DFT results

With DFT (r2SCAN), we obtain for CmFeC2 [Amm2] a field gradient Vzz (Fe) of -4.32 ×10²¹ V/m², a field gradient's asymmetry (Fe) of 0.20, a field gradient Vzz (C) of 2.08 ×10²¹ V/m² and a field gradient's asymmetry (C) of 0.68. Calculations on CaNi12P6 [R-3m] with DFT (r2SCAN) yield a field gradient Vzz (Ca) of -0.58 ×10²¹ V/m², a field gradient's asymmetry (Ca) of 0.00, a quadrupole coupling size (Ca) of 0.569 MHz, a highest NQR line (Ca) of 0.122 MHz, a field gradient Vzz (P) of 1.07 ×10²¹ V/m² and a field gradient's asymmetry (P) of 0.00. Calculations on ScTi₂Ni₄Ge₄ [Immm] with DFT (r2SCAN) yield a field gradient Vzz (Sc) of -0.97 ×10²¹ V/m², a field gradient's asymmetry (Sc) of 0.43, a quadrupole coupling size (Sc) of 5.17 MHz, a highest NQR line (Sc) of 1.09 MHz, a field gradient Vzz (Ti) of -2.67 ×10²¹ V/m² and a field gradient's asymmetry (Ti) of 0.66. With DFT (r2SCAN), we obtain for K2Ce(PO4)2 [I41/amd] a field gradient Vzz (P) of 0.98 ×10²¹ V/m² and a field gradient's asymmetry (P) of 0.06. Calculations on PtZn₂Ga [P6₃/mmc] with DFT (r2SCAN) yield a field gradient Vzz (Zn) of -3.78 ×10²¹ V/m², a field gradient's asymmetry (Zn) of 0.00, a quadrupole coupling size (Zn) of 11.2 MHz, a highest NQR line (Zn) of 3.35 MHz, a field gradient Vzz (Ga) of 16.7 ×10²¹ V/m² and a field gradient's asymmetry (Ga) of 0.00. With r2SCAN+rVV10, we obtain for AgCuRe₂O₈ [C2/m] a field gradient Vzz (Re) of -1.78 ×10²¹ V/m², a field gradient's asymmetry (Re) of 0.03, a quadrupole coupling size (Re) of 83.4 MHz and a highest NQR line (Re) of 25.0 MHz. With r2SCAN+rVV10, we obtain for C₇H₄N₃OTl [P1̄] a field gradient Vzz (Tl) of 7.64 ×10²¹ V/m², a field gradient's asymmetry (Tl) of 0.59, a field gradient Vzz (O) of 19.6 ×10²¹ V/m², a field gradient's asymmetry (O) of 0.87, a quadrupole coupling size (O) of 12.1 MHz and a highest NQR line (O) of 3.27 MHz. With DFT (r2SCAN), we obtain for K2HfSi3O9 [P63/m] a field gradient Vzz (K) of 2.82 ×10²¹ V/m², a field gradient's asymmetry (K) of 0.00, a quadrupole coupling size (K) of 4.12 MHz, a highest NQR line (K) of 2.06 MHz, a field gradient Vzz (Hf) of -3.33 ×10²¹ V/m² and a field gradient's asymmetry (Hf) of 0.00. With DFT (r2SCAN), we obtain for YAlO₃ [R3̄c] a field gradient Vzz (O) of 2.28 ×10²¹ V/m², a field gradient's asymmetry (O) of 0.78, a quadrupole coupling size (O) of 1.41 MHz and a highest NQR line (O) of 0.386 MHz. With DFT (r2SCAN), we obtain for K3SeF7 [P4/mbm] a field gradient Vzz (Se) of -0.82 ×10²¹ V/m² and a field gradient's asymmetry (Se) of 0.45. With r2SCAN+rVV10, we obtain for KPbAcCl₆ [P4₂nm] a field gradient Vzz (Ac) of 13.0 ×10²¹ V/m² and a field gradient's asymmetry (Ac) of 0.91. Calculations on LaPd₁₅Bi₄ [P4/mmm] with DFT (r2SCAN) yield a field gradient Vzz (La) of 1.64 ×10²¹ V/m², a field gradient's asymmetry (La) of 0.00, a quadrupole coupling size (La) of 8.18 MHz and a highest NQR line (La) of 1.75 MHz. Calculations on C12H6MnN2O4 [C2/c] with r2SCAN+rVV10 yield a field gradient Vzz (Mn) of 1.74 ×10²¹ V/m², a field gradient's asymmetry (Mn) of 0.42, a quadrupole coupling size (Mn) of 13.9 MHz, a highest NQR line (Mn) of 4.04 MHz, a field gradient Vzz (N) of -7.85 ×10²¹ V/m² and a field gradient's asymmetry (N) of 0.16. With DFT (r2SCAN), we obtain for CsRb(N3)2 [I422] a field gradient Vzz (Cs) of -0.76 ×10²¹ V/m², a field gradient's asymmetry (Cs) of 0.00, a quadrupole coupling size (Cs) of 0.063 MHz, a highest NQR line (Cs) of 0.014 MHz, a field gradient Vzz (Rb) of -0.169 ×10²¹ V/m² and a field gradient's asymmetry (Rb) of 0.00. With r2SCAN+U, we obtain for HfTaMoO₆ [P3̄1c] a field gradient Vzz (O) of 4.21 ×10²¹ V/m², a field gradient's asymmetry (O) of 0.47, a quadrupole coupling size (O) of 2.60 MHz and a highest NQR line (O) of 0.751 MHz. With DFT (r2SCAN), we obtain for Y₂Au₃Ga [Pmm2] a field gradient Vzz (Ga) of 12.2 ×10²¹ V/m², a field gradient's asymmetry (Ga) of 0.13, a quadrupole coupling size (Ga) of 50.2 MHz and a highest NQR line (Ga) of 25.2 MHz. With r2SCAN+rVV10, we obtain for C₁₃H₁₃NO₃S [P2₁] a field gradient Vzz (N) of -9.61 ×10²¹ V/m², a field gradient's asymmetry (N) of 0.33, a quadrupole coupling size (N) of 4.75 MHz, a highest NQR line (N) of 3.95 MHz, a field gradient Vzz (S) of 2.36 ×10²¹ V/m² and a field gradient's asymmetry (S) of 0.35. Calculations on Zr₄Nb₂C₃P₃ [C2/c] with DFT (r2SCAN) yield a field gradient Vzz (Nb) of 1.76 ×10²¹ V/m², a field gradient's asymmetry (Nb) of 0.67, a quadrupole coupling size (Nb) of 13.6 MHz and a highest NQR line (Nb) of 2.18 MHz. With DFT (r2SCAN), we obtain for BaScMgSn₂ [I4̄m2] a field gradient Vzz (Sn) of -20.2 ×10²¹ V/m² and a field gradient's asymmetry (Sn) of 0.84. Calculations on Sr₃CuSb₂O₉ [C2/m] with r2SCAN+U yield a field gradient Vzz (Cu) of 24.0 ×10²¹ V/m², a field gradient's asymmetry (Cu) of 0.10, a quadrupole coupling size (Cu) of 128 MHz, a highest NQR line (Cu) of 64.0 MHz, a field gradient Vzz (Sb) of 5.32 ×10²¹ V/m² and a field gradient's asymmetry (Sb) of 0.62. Calculations on InAl₂N₃ [Cmc2₁] with DFT (r2SCAN) yield a field gradient Vzz (In) of 3.92 ×10²¹ V/m², a field gradient's asymmetry (In) of 0.35, a quadrupole coupling size (In) of 73.2 MHz, a highest NQR line (In) of 12.1 MHz, a field gradient Vzz (Al) of 0.28 ×10²¹ V/m² and a field gradient's asymmetry (Al) of 0.41. With r2SCAN+U+rVV10, we obtain for KZnVCl6 [C2/c] a field gradient Vzz (K) of -1.09 ×10²¹ V/m², a field gradient's asymmetry (K) of 0.20, a quadrupole coupling size (K) of 1.59 MHz, a highest NQR line (K) of 0.802 MHz, a field gradient Vzz (Zn) of 1.06 ×10²¹ V/m² and a field gradient's asymmetry (Zn) of 0.14. With DFT (r2SCAN), we obtain for Ni₅As [C2/m] a field gradient Vzz (As) of -2.69 ×10²¹ V/m², a field gradient's asymmetry (As) of 0.62, a quadrupole coupling size (As) of 20.2 MHz and a highest NQR line (As) of 10.7 MHz. With DFT (r2SCAN), we obtain for LaIrAs [P6₃/mmc] a field gradient Vzz (La) of -5.20 ×10²¹ V/m², a field gradient's asymmetry (La) of 0.00, a quadrupole coupling size (La) of 25.9 MHz, a highest NQR line (La) of 5.55 MHz, a field gradient Vzz (As) of -3.55 ×10²¹ V/m² and a field gradient's asymmetry (As) of 0.00.